DFT results

r2SCAN meta-GGA run on Ti4Ni3Pd (R-3m) finished: interband imaginary permittivity ε″ at 3 eV = 20, interband imaginary permittivity ε″ at 5 eV = 9.7
r2SCAN meta-GGA run on GaTaSe2 (P-6m2) finished: interband imaginary permittivity ε″ at 3 eV = 8.8, interband imaginary permittivity ε″ at 5 eV = 10
r2SCAN meta-GGA run on Sc3Ru2RhAl3 (P-62m) finished: interband imaginary permittivity ε″ at 0.5 eV = 84, interband imaginary permittivity ε″ at 0.75 eV = 64, interband imaginary permittivity ε″ at 1 eV = 62, interband imaginary permittivity ε″ at 1.25 eV = 41, interband imaginary permittivity ε″ at 1.5 eV = 22, interband imaginary permittivity ε″ at 2 eV = 30
r2SCAN meta-GGA run on WPt3Zn2 (P4/mmm) finished: interband imaginary permittivity ε″ at 3 eV = 14, interband imaginary permittivity ε″ at 5 eV = 8.5
r2SCAN meta-GGA run on Ca2Cu15Al2 (R-3m) finished: interband imaginary permittivity ε″ at 3 eV = 7.2, interband imaginary permittivity ε″ at 5 eV = 5.0
r2SCAN meta-GGA run on LaPtCu2Ga2 (Cmmm) finished: interband imaginary permittivity ε″ at 0.5 eV = 76, interband imaginary permittivity ε″ at 0.75 eV = 44, interband imaginary permittivity ε″ at 1 eV = 24, interband imaginary permittivity ε″ at 1.25 eV = 17, interband imaginary permittivity ε″ at 1.5 eV = 16, interband imaginary permittivity ε″ at 2 eV = 14
r2SCAN meta-GGA run on Sc2Ni4Zn3 (Cmce) finished: interband imaginary permittivity ε″ at 0.5 eV = 107, interband imaginary permittivity ε″ at 0.75 eV = 76, interband imaginary permittivity ε″ at 1 eV = 44, interband imaginary permittivity ε″ at 1.25 eV = 33, interband imaginary permittivity ε″ at 1.5 eV = 29, interband imaginary permittivity ε″ at 2 eV = 19
r2SCAN meta-GGA run on PuZn2P2 (P-3m1) finished: interband imaginary permittivity ε″ at 0.5 eV = 21, interband imaginary permittivity ε″ at 0.75 eV = 29, interband imaginary permittivity ε″ at 1 eV = 20, interband imaginary permittivity ε″ at 1.25 eV = 13, interband imaginary permittivity ε″ at 1.5 eV = 6.0, interband imaginary permittivity ε″ at 2 eV = 5.6
r2SCAN meta-GGA run on NiIr4In5 (P4/mmm) finished: interband imaginary permittivity ε″ at 0.5 eV = 52, interband imaginary permittivity ε″ at 0.75 eV = 32, interband imaginary permittivity ε″ at 1 eV = 18, interband imaginary permittivity ε″ at 1.25 eV = 18, interband imaginary permittivity ε″ at 1.5 eV = 15, interband imaginary permittivity ε″ at 2 eV = 12
r2SCAN meta-GGA run on SrPt2Zn (R-3m) finished: interband imaginary permittivity ε″ at 3 eV = 11, interband imaginary permittivity ε″ at 5 eV = 5.1
r2SCAN meta-GGA run on TaV6W5 (Immm) finished: interband imaginary permittivity ε″ at 0.5 eV = 42, interband imaginary permittivity ε″ at 0.75 eV = 20, interband imaginary permittivity ε″ at 1 eV = 20, interband imaginary permittivity ε″ at 1.25 eV = 21, interband imaginary permittivity ε″ at 1.5 eV = 22, interband imaginary permittivity ε″ at 2 eV = 24
r2SCAN meta-GGA run on ScPd7P2 (I4/mmm) finished: interband imaginary permittivity ε″ at 3 eV = 12, interband imaginary permittivity ε″ at 5 eV = 8.5
r2SCAN meta-GGA run on Cs2Mg5Sn3 (I4/mmm) finished: interband imaginary permittivity ε″ at 0.5 eV = 3.9, interband imaginary permittivity ε″ at 0.75 eV = 3.8, interband imaginary permittivity ε″ at 1 eV = 6.6, interband imaginary permittivity ε″ at 1.25 eV = 7.9, interband imaginary permittivity ε″ at 1.5 eV = 9.3, interband imaginary permittivity ε″ at 2 eV = 23
r2SCAN meta-GGA run on L10 CoNi (P4/mmm) finished: interband imaginary permittivity ε″ at 0.5 eV = 32, interband imaginary permittivity ε″ at 0.75 eV = 32, interband imaginary permittivity ε″ at 1 eV = 35, interband imaginary permittivity ε″ at 1.25 eV = 32, interband imaginary permittivity ε″ at 1.5 eV = 28, interband imaginary permittivity ε″ at 2 eV = 22
r2SCAN meta-GGA run on CaP5 (P21/m) finished: interband imaginary permittivity ε″ at 3 eV = 6.8, interband imaginary permittivity ε″ at 5 eV = 12
r2SCAN+rVV10 run on CdBiSb (P1) finished: interband imaginary permittivity ε″ at 3 eV = 11, interband imaginary permittivity ε″ at 5 eV = 4.1
r2SCAN meta-GGA run on Co3B (Pnma) finished: interband imaginary permittivity ε″ at 0.5 eV = 108, interband imaginary permittivity ε″ at 0.75 eV = 75, interband imaginary permittivity ε″ at 1 eV = 54, interband imaginary permittivity ε″ at 1.25 eV = 42, interband imaginary permittivity ε″ at 1.5 eV = 31, interband imaginary permittivity ε″ at 2 eV = 25
r2SCAN meta-GGA run on La2PtAu3Zn4 (P-4m2) finished: interband imaginary permittivity ε″ at 0.5 eV = 103, interband imaginary permittivity ε″ at 0.75 eV = 62, interband imaginary permittivity ε″ at 1 eV = 43, interband imaginary permittivity ε″ at 1.25 eV = 28, interband imaginary permittivity ε″ at 1.5 eV = 22, interband imaginary permittivity ε″ at 2 eV = 13
r2SCAN meta-GGA run on ScZrCo2 (P4/mmm) finished: interband imaginary permittivity ε″ at 3 eV = 19, interband imaginary permittivity ε″ at 5 eV = 11
r2SCAN meta-GGA run on ScCu4Si2 (P42/mnm) finished: interband imaginary permittivity ε″ at 0.5 eV = 93, interband imaginary permittivity ε″ at 0.75 eV = 61, interband imaginary permittivity ε″ at 1 eV = 43, interband imaginary permittivity ε″ at 1.25 eV = 32, interband imaginary permittivity ε″ at 1.5 eV = 17, interband imaginary permittivity ε″ at 2 eV = 14
r2SCAN meta-GGA run on Ti2C (P-3m1) finished: interband imaginary permittivity ε″ at 3 eV = 14, interband imaginary permittivity ε″ at 5 eV = 7.4
r2SCAN meta-GGA run on La2MgPt2Al3 (Cm) finished: interband imaginary permittivity ε″ at 3 eV = 9.9, interband imaginary permittivity ε″ at 5 eV = 7.1
r2SCAN meta-GGA run on Y4SiSeS2 (P2/m) finished: interband imaginary permittivity ε″ at 3 eV = 6.3, interband imaginary permittivity ε″ at 5 eV = 5.6
r2SCAN meta-GGA run on Tm4Ni13C4 (Cmmm) finished: interband imaginary permittivity ε″ at 3 eV = 12, interband imaginary permittivity ε″ at 5 eV = 7.1